First-principles data

- Ge(111), with one H on each top Ge atom, etch step (*Ge)Ge(OH)3 + H2O(g) → *GeH + Ge(OH)4(g) (H2O breaking the last Ge-Ge back bond), 1.25 nm² cell: transition-state theory on r2SCAN+rVV10 (remark: this method missed its lab check on barriers) log10 of the rate of passage through the TS in s⁻¹ per free site from the gas-phase reactant at 1 Torr and 25 °C -19.6, log10 of the rate of passage through the TS in s⁻¹ per free site from the gas-phase reactant at 1 Torr and 250 °C -10.4, log10 of the rate of passage through the TS in s⁻¹ per free site from the gas-phase reactant at 1 Torr and 600 °C -5.4, common logarithm of the rate coefficient in s⁻¹ for crossing the barrier from the adsorbed state at 25 °C -16.8, common logarithm of the rate coefficient in s⁻¹ for crossing the barrier from the adsorbed state at 250 °C -4.4, common logarithm of the rate coefficient in s⁻¹ for crossing the barrier from the adsorbed state at 600 °C 2.2
- bare Ir(111), Cl atom (bonded to W, and to Ir of the surface; Cl-W 2.55 Å, Cl-surface Ir 2.40 Å; one of 2 alike) of intact adsorbed WCl5, coverage 0.98 per nm²: r2SCAN on r2SCAN+rVV10 geometries ground-state partial charge on Cl from Bader analysis -0.43 e, Bader charge of Cl with the core hole (hole charge included) 0.01 e, gain in QTAIM electron population of the adsorbate due to the core hole (exaggerates the charge transfer) 0.71
- amorphous In-Ga-Zn-O (In:Ga:Zn = 3:2:1), 11 non-hydroxyl O atoms (those within 4 Å of the defect) at interstitial H (charge -1; as a hydroxyl; nearest metals Zn at 2.4 Å, Zn at 2.6 Å, Ga at 2.7 Å, In at 2.7 Å and In at 3.0 Å): r2SCAN (remark: not checked against measurements; a learned potential made the glass; metals trap two of the electrons, and in HSE06 such forms are almost never as stable as charge +1; includes a lasting rearrangement of the glass; without the cell's charged background, about 0.2 eV higher per unit of positive charge) mean initial-state ΔEB(O 1s) relative to the same atoms with no defect -0.24 eV
- CHCHCCH(ads) on Rh(100): RPBE//rev-vdW-DF2 (remark: the same calculation in rev-vdW-DF2 missed its lab check) ΔE_form (ref. CH4(g) and H2(g)) 4.72 eV
- C (Fd-3m), Al on C's site next to Sn on C's site, charge 0, spin 1/2, about Cs symmetry, nucleus: C with 4 C at 1.52 to 1.55 Å, 4.19 Å from the atom with the most spin: r2SCAN on HSE06 geometries Voronoi spin population of the atom 0.010 electrons
- NbP (I41md), substrate-free layer, 0.67 nm thick, parallel to the (100) plane, 4-atomic-layer slab, ordered Cl adsorption on the top side at a coverage of 2.6 × 10¹⁴ atoms/cm²: RPBE on rescaled r2SCAN geometries (remark: not checked against measurements) [E(slab + n Cl) − E(slab) − (n/2) E(Cl2)]/n without ZPE -3.31 eV
- reaction AlH(CH3)2* → AlH(CH3)* + CH3* on Al/Rh-terminated RhAl(110) precovered with 7.9 CH3 per nm², slab cell with a surface area of 1.01 nm²: RPBE//rev-vdW-DF2 (remark: the surface itself rearranges; the layer rearranges into a higher form than its reference, and a lower one may exist; it binds differently on the clean surface; the clean surface's value is doubtful) ΔETS relative to the clean surface (gas-phase reference for both) 3.79 eV
- ferroelectric Pca2_1 Hf0.5Zr0.5O2(111) film sandwiched between Ru(0001) electrodes under short-circuit conditions, 6 cation planes thick, ordered alloy, hcp Ru strained to fit the film, abrupt single-domain model, polarization counted from cubic fluorite, with Mo in place of all the outermost cations and 1 O added for each outermost cation at its top interface: RPBE on r2SCAN+rVV10 geometries (remark: not checked against measurements; rough, as the potential in the film isn't linear) up-minus-down polarization difference in n-type SBH, averaged over both electrodes -0.13 eV
- gas-phase protolysis Sc(acac)3 + CH3OH → Sc(CH3O)(acac)2 + Hacac, Hacac: acetylacetone (enol), acac: acetylacetonate: PW6B95-D3(BJ)//ωB97X-D3(BJ) (remark: the same calculation in ωB97M-V missed its lab check on transition metals' reaction enthalpies) ΔrH(298 K) 70.9 kJ/mol
- GaN, substitutional Fe impurity at the Ga site paired with a substitutional As impurity at the N site (Fe_{Ga}–As_{N}), charge 0, spin 5/2, about C3v symmetry, nucleus: Ga with 4 N at 1.93 to 1.97 Å, 2.89 Å from the atom with the most spin, mean of 3 alike: DD-PBE0 on HSE06 geometries (remark: the isotropic part lacks core polarization) isotropic hf interaction constant a of ⁶⁹Ga 6.29 MHz, ⁶⁹Ga anisotropic hyperfine parameter b (A∥ = a + 2b) 0.83 MHz
- a-InZnO (In:Zn = 1:1), O atom (bonded to 3 In; 3.14 Å from the defect) at an O vacancy (charge +2; the missing O was bonded to 2 In and 2 Zn; nearest metals In at 2.1 Å, In at 2.2 Å, Zn at 2.4 Å, Zn at 2.7 Å and Zn at 3.3 Å): r2SCAN (remark: such values missed their lab check; a learned potential made the glass; the sign means little, as η is near 1) ¹⁷O NMR quadrupolar coupling parameter C_Q 3.47 MHz, quadrupole asymmetry parameter η 0.92
- isolated O adatom on Ag(110): transition-state theory on PBEsol with r2SCAN+rVV10's prefactor (remark: the same calculation in r2SCAN+rVV10 missed its lab check on barriers) per-path rate constant for hopping in the direction with the second-lowest barrier at 25 °C 21000 s⁻¹, per-path rate constant for hopping in the direction with the second-lowest barrier at 100 °C 790000 s⁻¹, per-path rate constant for hopping in the direction with the second-lowest barrier at 250 °C 4.9e+07 s⁻¹, per-path rate constant for hopping in the direction with the second-lowest barrier at 400 °C 4.8e+08 s⁻¹
- clean Mo(110) surface, band of the torsion of CH3 bonded to three Mo (one mode per cell) at the reacting site before the step Me* → CH2* + H* (earlier: Me is adsorbed alone), 1.1 nm² per periodic cell: PBEsol (remark: not checked against measurements) IR intensity per cell with the field normal to the surface 0.0 km/mol
- HfO2 (Pca21), Co at an interstitial site (Co_{i}): DD-RSH-CAM (remark: this charge state isn't settled) Co–O nearest-neighbour bond length for charge -2 1.99 angstrom, Co–O nearest-neighbour bond length for charge -3 2.00 angstrom
- Al3Nb (I4/mmm), boron trapped by the aluminum vacancy, minimum-energy site among the crystallographically distinct Al positions: RPBE on rescaled r2SCAN geometries (remark: not checked against measurements) log10 of the vacancy-to-host-atom ratio at which half of the boron is trapped at 100 °C -25.7, log10 of the vacancy-to-host-atom ratio at which half of the boron is trapped at 400 °C -15.0, log10 of the vacancy-to-host-atom ratio at which half of the boron is trapped at 800 °C -10.0
- α-OSn, vacant O site paired with a substitutional K impurity at the Sn site (Va_{O}–K_{Sn}), q = +1: r2SCAN (remark: such values missed their lab check, which had only other elements) initial-state Sn 3d BE shift vs. pristine bulk (one atom, 3.0 Å from defect center) 0.26 eV, initial-state EB(defective) − EB(pristine) for Sn 3d, averaged over 2 atoms 3.1 Å from the defect center 0.23 eV, initial-state EB(defective) − EB(pristine) for Sn 3d, averaged over 2 atoms 3.8 Å from the defect center 0.14 eV, initial-state EB(defective) − EB(pristine) for Sn 3d, averaged over 2 atoms 3.9 Å from the defect center 0.01 eV, initial-state EB(defective) − EB(pristine) for Sn 3d, averaged over 2 atoms 4.7 Å from the defect center 0.17 eV, initial-state EB(defective) − EB(pristine) for Sn 3d, averaged over 2 atoms 5.4 Å from the defect center 0.28 eV
- saddle-point configuration for an inward F hop at the (Ni,Si)-terminated NiSi(111) surface, b < a < c, 1.3 × 10¹⁴ cm⁻² F, connecting the most stable on-surface and ≤2.15 Å subsurface sites: rev-vdW-DF2 (remark: a whole plane shifted sideways, so it may depend on the slab's size; the saddle leads to a state with a displaced host atom) max. host atom displacement 1.66 angstrom, elastic energy of the host crystal 1.82 eV
- cubic O3Y2 (Ia-3), substitutional N impurity at the O site paired with a substitutional Ge impurity at the Y site (N_{O}–Ge_{Y}), charge +3, spin 1/2, on the Y site with 6 O at a mean 2.28 Å, about C1 symmetry, nucleus: O with 1 N at 1.35 Å and 3 Y at 2.42 to 2.69 Å, 1.35 Å from the atom with the most spin: r2SCAN on HSE06 geometries (remark: in a test radical the isotropic part was over 25% off the all-electron value) ¹⁷O Fermi contact term -38.4 MHz, axial component of the ¹⁷O hyperfine tensor, (A∥ − A_iso)/2 -41.2 MHz
- vitreous As2Se3, reaction As-Se + NH3 → As-NH2 + H-Se of one molecule with one As-Se bond, pre-reaction complex at a representative 2.42 Å As–Se bond, attacked As coordinated by 3 Se, leaving Se by 2 As at 100° to that bond: r2SCAN+rVV10 (remark: a learned potential made the glass) As(attacked)–Se(leaving) distance 2.42 angstrom, As–N_mol distance at the attacked As 4.55 angstrom, interatomic distance between the reacting molecule's N and the migrating H 1.02 angstrom, Se···H distance (leaving atom to transferred atom) 4.14 angstrom
- vitreous MgAl2O4, one triplet O2 molecule, at one supercell's bottleneck, with a closest O–Al contact of 2.02 Å and its centre 1.05 Å from the nearest atom of the empty host: transition-state theory on r2SCAN+rVV10 (remark: not checked against measurements; a learned potential made the glass; bonds of the glass change; the search can miss sites where the gas takes an electron or reacts; for the intact gas, which may also react with the glass; what the saddle joins is unconfirmed; the gas is partly an ion, which semilocal DFT favours; some of the gas's spin passes to the glass; another electronic state may be lower; a lower path may be missing; the top is approximate, as no saddle converged; uncertain by an order of magnitude or more; a real film may be far more permeable) base-10 logarithm of the gas permeability of that cell in mol/(m·s·Pa) at 25 °C in the dilute limit -74.4, base-10 logarithm of the gas permeability of that cell in mol/(m·s·Pa) at 200 °C in the dilute limit -52.8, base-10 logarithm of the gas permeability of that cell in mol/(m·s·Pa) at 400 °C in the dilute limit -41.8
- unpassivated Si0.5Ge0.5(100), p(2×2) buckled-dimer reconstruction, etch step (*Ge)(*GeF)(*Si)SiF → the surface without it + SiF2(g) (SiF2 leaving, with its neighbour's F; once the site has reacted with 1 F2), A_cell = 1.22 nm²: HSE06-D3(BJ)//r2SCAN+rVV10 (remark: not checked against measurements; for the first to leave a perfect terrace; it's only for a move to another site; one random arrangement of the alloy) reaction energy to the adsorbed products, before desorption 2.69 eV
- LaF3(0001), top La atom (originally bonded to 9 F) carrying 2 tfac (the surface has 2 F fewer; tfac = trifluoroacetylacetonate), 1.33 nm² cell: r2SCAN+rVV10 (remark: a state may be metastable) Bader charge of the La atom 2.39 e, summed ligand Bader charge -1.55 e, La atom outward displacement 0.11 angstrom, minimum bond length of the La atom to the surface 2.38 angstrom, number of unbroken bonds between the La atom and the surface 7
- C substituting for O near the a-Al2O3/a-InGaZn4O7 interface, z = 0.3 Å into amorphous Al2O3, with z = 0 at interface 1: HISS (remark: one site in one model; shallow levels aren't counted; includes a wider rearrangement of the stack; its depth differs with its charge) most stable defect charge state with the Fermi energy at the amorphous InGaZn4O7 valence-band edge 6 e, thermodynamically stable charge state for EF at the a-InGaZn4O7 CBM -2 e
- A-type La2O3, O self-interstitial (O_{i}), total magnetic moment 0 μB for q = 0 and 1 μB for q = -1, metastable configuration at q = 0: DD-r2SCAN (remark: a lower electronic state was found; one charge is never the lowest (negative U); from an extrapolated curve; such values missed their lab check) relaxation energy in charge state -1, from the equilibrium geometry of charge state 0 4.47 eV